| crystal | space group | system | functional | wavenumber of the lowest-lying optical phonon at the Brillouin zone centre (negative if imaginary) [cm⁻¹] |
|---|---|---|---|---|
| CdCu₃S₄ | P3m1 | - | DFT-LDA | 33.57 |
| HfZr₂In | Fm-3m | - | PET-OMat-S (machine-learned potential) | 102.2 |
| cubic LaTiO₃ | - | at 4 GPa | DFT (PBEsol) | 91.94 |
| WMoS₄ | - | nanosheet, +1.6% uniaxial strain along a shortest lattice vector | PET-OMat-S+D3(BJ) (machine-learned potential) | 145.2 |
| cubic WO₃ | - | -1% biaxial strain in the (001) plane | DFT (PBE) | -301.3 |
| CuGaBr₄ | P2/m | - | PBE+D3(BJ) | -131.9 |
| AlNbO₄ | P-4m2 | - | SevenNet-0 (machine-learned potential) | -92.01 |
| Sc₂MnFeO₆ | Fm-3m | - | PET-OMat-S (machine-learned potential) | -367.6 |